Computed values

Task: estimate the r2SCAN result for orthorhombic AgZrNS (space group Pmn2_1, no. 31).
Answer: K0 103 GPa

Task: estimate the r2SCAN result for MgNiBeSn (space group F-43m).
Answer: cell volume per atom 15 Å³ per atom

Task: estimate the r2SCAN result for Zr6MnRu3Ga2O2 (space group Imm2).
Answer: cell volume per atom 16 Å³ per atom

Task: estimate the r²SCAN+rVV10 result for monoclinic Au2IrWSe6 (space group P2_1, no. 4).
Answer: cell volume per atom 23 Å³ per atom

Task: estimate the r2SCAN result for trigonal Sc4In2O9 (space group P-3c1, no. 165).
Answer: magnetization M 0.0 Bohr magnetons per atom

Q: What does r²SCAN+rVV10 give for orthorhombic HfGeAs2 (space group Pmm2, no. 25)?
A: The D_calc is 8.66 g/cm³, the energy relative to competing phases is 113 meV per atom, the cohesive energy is 4.76 eV/atom and the density of states at the Fermi energy is 0.16 per eV per atom.

Q: What does PET-MAD, harmonic, on a structure that the potential relaxed and DFT didn't give for orthorhombic Zr2SnO6 (space group Pbcn, no. 60)?
A: The lowest Γ-point optical phonon frequency from a machine-learned potential (negative if imaginary) is 75 cm⁻¹, the ω_max(Γ) (MLIP, no LO-TO splitting) is 803 cm⁻¹, the lowest phonon frequency at cell-doubling wavevectors from a machine-learning potential (negative if imaginary) is 44 cm⁻¹, the wavenumber of the largest imaginary mode from a machine-learned force field (written as negative, 0 if absent) is 0 cm⁻¹, the phonon ω_max (MLIP) is 803 cm⁻¹ and the average vibrational frequency calculated with a machine-learned force field is 363 cm⁻¹.

Task: estimate the r2SCAN result for orthorhombic BaB4O7 (space group Pmn2_1, no. 31).
Answer: elastic shear modulus 128.8 GPa and elastic modulus (E) 308 GPa

Task: estimate the r2SCAN result for orthorhombic LaNiB (space group Pbca, no. 61).
Answer: cell volume per atom 17 Å³ per atom

Q: What does r²SCAN+rVV10 give for monoclinic TiMn3RuP4 (space group P2_1/m, no. 11)?
A: The cell volume per atom is 14 Å³ per atom.

Q: What does r2SCAN give for monoclinic CaNF (space group C2/m, no. 12)?
A: The D_calc is 3.06 g/cm³, the energy relative to competing phases is 7 meV per atom, the cohesive energy is 5.02 eV/atom and the density of states at the Fermi energy is 0.02 per eV per atom.

Q: What does r²SCAN+rVV10 give for the (001) surface plane of triclinic Tl2Sb2SeS3 (space group P-1, no. 2)?
A: The surface energy γ is 0.2 J/m^2.